Calculations on Nb$_{2}$InC in R-3m, rhombohedral with PBEsol yield a net magnetic moment μ of 0.0 Bohr magnetons per atom.
With HSE06+D3, we obtain for ZnAlAsSe in R3m, rhombohedral a net magnetic moment μ of 0.0 Bohr magnetons per atom.
With r2SCAN, we obtain for Co$_{3}$Pt$_{5}$ in Cmmm, orthorhombic a net magnetic moment μ of 1.0 Bohr magnetons per atom.
Calculations on ZrSn$_{2}$O$_{6}$ in P-31m, trigonal with r2SCAN yield a net magnetic moment μ of 0.0 Bohr magnetons per atom.
With r2SCAN, we obtain for Ti4Cu2Au3C3 in P63/mmc a net magnetic moment μ of 0.0 Bohr magnetons per atom.
With r2SCAN, we obtain for CsMoS$_{2}$ in P-43m, cubic a net magnetic moment μ of 0.0 Bohr magnetons per atom.
Calculations on Hf$_{6}$Pd$_{7}$Al$_{16}$ in Fm-3m, cubic with r2SCAN yield a net magnetic moment μ of 0.0 Bohr magnetons per atom.
With r2SCAN, we obtain for CeZr$_{2}$CN$_{2}$ in C2/m, monoclinic a net magnetic moment μ of 0.0 Bohr magnetons per atom.
Calculations on Mn$_{2}$IrAu in P4/mmm, tetragonal with r2SCAN yield a net magnetic moment μ of 0.0 Bohr magnetons per atom.
Calculations on LiZn$_{2}$GaS$_{4}$ in Pmn2$_{1}$, orthorhombic with r2SCAN+rVV10 yield a net magnetic moment μ of 0.0 Bohr magnetons per atom.
Calculations on Sr$_{4}$Zr$_{3}$Ti$_{3}$O$_{16}$ in C2, monoclinic with r2SCAN yield a net magnetic moment μ of 0.0 Bohr magnetons per atom.
With r2SCAN, we obtain for Tl$_{2}$SiO$_{3}$ in P4/n, tetragonal a net magnetic moment μ of 0.0 Bohr magnetons per atom.
With r2SCAN, we obtain for Gd$_{7}$ZrTa$_{8}$O$_{32}$ in C2, monoclinic (remark: the magnetic order is undecided) a net magnetic moment μ of 0.4 Bohr magnetons per atom.
Calculations on Ti$_{2}$Ge$_{2}$F$_{15}$ in P3, trigonal with r2SCAN+U+rVV10 yield a net magnetic moment μ of 0.0 Bohr magnetons per atom.
Calculations on KLiSc$_{2}$Te$_{4}$ in R-3m, rhombohedral with r2SCAN+rVV10 yield a net magnetic moment μ of 0.0 Bohr magnetons per atom.
Calculations on Zn$_{2}$Ga$_{2}$S$_{5}$ in C2, monoclinic with r2SCAN yield a net magnetic moment μ of 0.0 Bohr magnetons per atom.
With r2SCAN, we obtain for Ni$_{9}$Cu$_{3}$Ge$_{4}$Si$_{2}$ in P-62m, hexagonal a net magnetic moment μ of 0.0 Bohr magnetons per atom.
Calculations on Ce$_{7}$Ni$_{2}$O$_{16}$ in I4$_{1}$/amd, tetragonal with r2SCAN+U yield a net magnetic moment μ of 0.0 Bohr magnetons per atom.
With r2SCAN, we obtain for Ti$_{6}$NbV$_{7}$S$_{26}$ in P-3, trigonal (remark: the magnetic order is undecided) a net magnetic moment μ of 0.3 Bohr magnetons per atom.
With r2SCAN, we obtain for CrZr$_{2}$VN$_{4}$ in R-3m, rhombohedral a net magnetic moment μ of 0.0 Bohr magnetons per atom.
With r2SCAN+rVV10, we obtain for CdPtO$_{2}$(OH)$_{2}$ in C2/m, monoclinic a net magnetic moment μ of 0.0 Bohr magnetons per atom.
Calculations on Sn8In3Rh9K2Rb in P-6m2, hexagonal with r2SCAN+rVV10 yield a net magnetic moment μ of 0.0 Bohr magnetons per atom.
Calculations on Zn$_{5}$Al in P6$_{3}$/mmc, hexagonal with r2SCAN+rVV10 yield a net magnetic moment μ of 0.0 Bohr magnetons per atom.
With r2SCAN, we obtain for Sr$_{5}$Pt$_{6}$Ga$_{6}$ in Im-3m, cubic a net magnetic moment μ of 0.0 Bohr magnetons per atom.
With r2SCAN+rVV10, we obtain for In$_{8}$As$_{6}$Te$_{3}$ in Cm, monoclinic a net magnetic moment μ of 0.0 Bohr magnetons per atom.
With HSE06, we obtain for LuAG (Lu$_{3}$Al$_{5}$O$_{12}$) a net magnetic moment μ of 0.0 Bohr magnetons per atom.
Calculations on RhTaVO$_{6}$ in P4$_{2}$nm, tetragonal with r2SCAN+U yield a net magnetic moment μ of 0.0 Bohr magnetons per atom.
With HSE06, we obtain for PbThO3 in P4/nmm a net magnetic moment μ of 0.0 Bohr magnetons per atom.
Calculations on Mg$_{6}$NiFeO$_{8}$ in I4/mmm, tetragonal with r2SCANh yield a net magnetic moment μ of 0.1 Bohr magnetons per atom.
Calculations on AlP in P6cc, hexagonal with r2SCAN yield a net magnetic moment μ of 0.0 Bohr magnetons per atom.
Calculations on KNa$_{3}$Pt$_{4}$As$_{4}$S$_{8}$ in P1, triclinic with r2SCAN+rVV10 yield a net magnetic moment μ of 0.0 Bohr magnetons per atom.
With r2SCAN+rVV10, we obtain for Bi$_{2}$ZnF$_{12}$ in R-3, rhombohedral a net magnetic moment μ of 0.0 Bohr magnetons per atom.